Calculated properties

| Formula | Case | Theory | Remark | ⁶⁷Zn NQCC (C_Q) [MHz] |
|---|---|---|---|---|
| a-InGaZnO4 (cooling rate 270 K/ps) | Zn atom (bonded to 4 O at 1.87 to 2.01 Å), undefected host, quenched structure no. 3 | HSE06 on r2SCAN geometries | such values missed their lab check; a learned potential made the glass | -22.6 |